DFT results

[r2SCAN] PtNiGe (space group Pmmn), Cu substituting for Ni, 8.33% Cu: mean density of states in a window of roughly ±0.4 eV centred on E_F = 0.416 states/eV per atom
[LDA] MgAg6Zn (space group #123), neutral missing silver atom (VAg) (next to 8 Ag and 4 Zn), 32-atom simulation cell: mean density of states in a window of roughly ±0.4 eV centred on E_F = 0.289 states/eV per atom
[optB88-vdW] SnPtSe4 (space group P-3m1), P substituting for Se (next to 3 Pt), 25% P: mean density of states in a window of roughly ±0.4 eV centred on E_F = 0.323 states/eV per atom
[r2SCAN] GaSbP6 (space group #160), lead on the gallium site (PbGa), 1 in every 4, with +2% equibiaxial strain parallel to (0001) in the ordered crystal's frame: mean density of states in a window of roughly ±0.4 eV centred on E_F = 0.189 states/eV per atom
[PBEsol] rutile vanadium(IV) oxide (space group #136), neutral missing oxygen atom (Va_O), 24-atom simulation cell: mean density of states in a window of roughly ±0.4 eV centred on E_F = 0.570 states/eV per atom, DOS spin polarization near E_F = 48.78 %, M_tot per cell = 8.022 μ_B, highest spin moment of any atom = 0.954 μ_B
[rev-vdW-DF2] Mo4Se3Te5 (space group #6), phosphorus on the tellurium site (PTe) (site 2 of 5), dopant: P, 20%: mean density of states in a window of roughly ±0.4 eV centred on E_F = 0.370 states/eV per atom
[r2SCAN+rVV10] palladium diselenide (space group #61): mean density of states in a window of roughly ±0.4 eV centred on E_F = 0.550 states/eV per atom
[PBEsol] MgCNi3 (space group #221), lithium on the magnesium site (LiMg), dopant: Li, 25% (remark: doubtful): mean density of states in a window of roughly ±0.4 eV centred on E_F = 0.669 states/eV per atom
[rev-vdW-DF2] MoTaSe2S2 (space group #187) (remark: doubtful: the average over energy may be far from the value at the Fermi level itself, and can even change the other way): mean density of states in a window of roughly ±0.4 eV centred on E_F = 0.365 states/eV per atom
[PBEsol] Ta2W3Ge5Si5 (space group #8), neutral missing silicon atom (VSi) (next to 3 Ge, 2 Si, 1 Ta and 4 W), 45-atom simulation cell: mean density of states in a window of roughly ±0.4 eV centred on E_F = 0.274 states/eV per atom
[MS2] Ge3Si2C (space group Cm), neutral Ge-on-Si antisite (next to 2 C), 36-atom cell: mean density of states in a window of roughly ±0.4 eV centred on E_F = 0.077 states/eV per atom
[PBE] Zr3C2N (space group Immm): mean density of states in a window of roughly ±0.4 eV centred on E_F = 0.212 states/eV per atom, direction-averaged Drude plasma frequency = 5.274 eV, orientationally averaged ρλ figure of merit = 14.18 10⁻¹⁶ Ω m², mixing energy relative to ZrN and ZrC in the Fm-3m structure = -48.37 meV per atom
[PBE+D3(BJ)] AuCdSn2 (space group P-3m1): mean density of states in a window of roughly ±0.4 eV centred on E_F = 0.365 states/eV per atom
[r2SCAN] HfTa3C4 (space group Pm-3m), B substituting for C (next to 6 Ta), 1 in 16 (remark: doubtful): mean density of states in a window of roughly ±0.4 eV centred on E_F = 0.283 states/eV per atom
[PBE] FeNiO2 (space group #123) (remark: doubtful): mean density of states in a window of roughly ±0.4 eV centred on E_F = 0.902 states/eV per atom, DOS spin polarization near E_F = -76.39 %
[PBE] Ni2TlS2 (space group #139), chlorine on the sulfur site (ClS), 1 of 10 replaced: mean density of states in a window of roughly ±0.4 eV centred on E_F = 0.668 states/eV per atom
[LDA] Zr2Ir (space group #140), silicon on the iridium site (SiIr), 1 of 8 replaced: mean density of states in a window of roughly ±0.4 eV centred on E_F = 1.167 states/eV per atom
[PBE+D3(BJ)] RuIrBr6 (space group #162): mean density of states in a window of roughly ±0.4 eV centred on E_F = 0.372 states/eV per atom
[LDA] NiSnSb2 (space group #160): mean density of states in a window of roughly ±0.4 eV centred on E_F = 0.590 states/eV per atom
[PBEsol] Sr2GaAl2Ge (space group Pmm2), Zn substituting for Ga, 1 in 4: mean density of states in a window of roughly ±0.4 eV centred on E_F = 0.435 states/eV per atom
[PBEsol] D03 triiron silicide, germanium on the silicon site (GeSi), 1 of 8 replaced: mean density of states in a window of roughly ±0.4 eV centred on E_F = 0.832 states/eV per atom, DOS spin polarization near E_F = 10.94 %, M_tot per cell = 38.91 μ_B, highest spin moment of any atom = 2.479 μ_B
[PBE] Si4Ge3C (space group #215), lead on the germanium site (PbGe), 1 of 12 replaced: mean density of states in a window of roughly ±0.4 eV centred on E_F = 0.135 states/eV per atom
[r2SCAN] Pd2SiGe (space group #4) (remark: doubtful: the average over energy may be far from the value at the Fermi level itself, and can even change the other way): mean density of states in a window of roughly ±0.4 eV centred on E_F = 0.315 states/eV per atom
[PBEsol] tetragonal barium iron arsenide (space group #139), phosphorus on the arsenic site (PAs), 1 of 10 replaced: mean density of states in a window of roughly ±0.4 eV centred on E_F = 0.721 states/eV per atom